Computed values

ZrMoGe (Pnma)
functional: r²SCAN
net spin moment: 0.00 Bohr magnetons per atom

Cd3ZrSe2Cl6 (P2)
functional: a calculation of effective masses (r2SCAN on HSE06+D3's structure, without spin-orbit coupling)
average effective mass of holes: 0.94 m_e
electron density-of-states effective mass: 0.63 m_e
minimum directional electron effective mass: 0.26 m_e
electron effective mass in the heaviest direction: 43.11 m_e
splitting between the lowest and next conduction bands at the conduction band minimum: 0.36 eV
hole DOS mass: 2.16 m_e